Computed values

We ran AM05 on the Zn_In defect in InPtRh₂ (space group P4/mmm) (on 1 of 8 sublattice sites) and found that its density of states within about 0.4 eV of the Fermi level is 0.972 states/eV per atom.

We ran r2SCAN on the CuGeP₂ (110) surface (space group I4̄2d) (d_slab = 7.5 Å) and found that its surface energy is 0.88 J/m².

We ran PET-OMAD-S (machine-learned potential) on a neutral Cu interstitial in Ga6PAs5 (space group C2) (36-atom cell, from the pure elements) and found that its formation energy is 1.31 eV.

We ran r2SCAN on the neutral Sr_Ca defect in NbCaSr₂O₆ (space group P2₁/c) (40 atoms per supercell) and found that its density of states within about 0.4 eV of the Fermi level is 0.943 states/eV per atom.

We ran r2SCAN on the ordered Hf₁.₅Zr₀.₅Pd (110) surface (space group P4mm) (d_slab = 9.3 Å) and found that its mean distance to the nearest neighbour is 2.742 Å, its distance between the film's outermost nuclei is 6.875 Å and its shortest distance between two atoms is 2.646 Å.

We ran HSE06 on Au substituting for Ag in Ag3Sn (space group Pm-3m) (1 in 24) (remark: doubtful) and found that its density of states within about 0.4 eV of the Fermi level is 0.250 states/eV per atom.

We ran HSE06 on the neutral V_Cs defect in CsH (space group P6̄m2) (36 atoms per supercell) (remark: doubtful: the moment doesn't fit the electron count, so bands are partly filled on this k-mesh) and found that its calculated widest gap near the Fermi level is 3.541 eV, its calculated gap between filled and empty levels is 0.000 eV, its net spin moment of the cell is 0.750 μB and its largest spin moment on one atom is 0.027 μB. As measured, CsH (Fm-3m) has a band gap of 4.4 eV (at zero pressure).

When the Bi₃AsTe₃ (010) surface (space group P2₁/m) (d_slab = 10.8 Å) is calculated with HSE06 (remark: doubtful: it includes the strain energy of another functional's geometry), the surface energy is 0.38 J/m².

We ran optPBE-vdW on Sb substituting for Ge in YRu2Ge2 (space group I4/mmm) (1 in 10) and found that its density of states within about 0.4 eV of the Fermi level is 0.514 states/eV per atom.

When the Ag₃Mg₄ (100) surface (space group I4/mmm) (d_slab = 8.3 Å) is calculated with MACE-MPA-0 (machine-learned potential), the surface energy is 0.93 J/m².

When the Pd_Pt defect in Pt₃Rh (space group Pm3̄m) (doped with 16.7% palladium) is calculated with PBEsol, the density of states within about 0.4 eV of the Fermi level is 1.576 states/eV per atom.

We ran r2SCAN on the Al₃PtY₃Ge₂ (101̄0) surface (space group P6̄2m) (d_slab = 18.0 Å) and found that its mean distance to the nearest neighbour is 2.741 Å, its distance between the film's outermost nuclei is 16.93 Å and its shortest distance between two atoms is 2.587 Å.